Q: What does HSE06 give for Ag_Ti in rutile titanium(IV) oxide (charge 0, spin 1/2, about D2h symmetry, nucleus: Ag with 6 O at 2.00 to 2.09 Å, part of the defect and with the most spin) (remark: transition-metal guests' couplings missed their lab check; this charge is never the stable one; the orbital term is left out, and may be large)?
A: The axial ¹⁰⁷Ag hyperfine coupling b (A∥ = a + 2b) is -27.5 MHz.

Q: What does DD-PBE0 on HSE06 geometries give for Ag on Si's site in 4H-SiC in P63mc (4H polytype, charge -2, spin 1/2, on the hexagonal site of Si, about C1 symmetry, nucleus: Ag with 4 C at 2.14 to 2.16 Å, part of the defect, 2.15 Å from the atom with the most spin) (remark: transition-metal guests' couplings missed their lab check; the orbital term is left out, and may be large)?
A: The axial ¹⁰⁷Ag hyperfine coupling b (A∥ = a + 2b) is -19.7 MHz.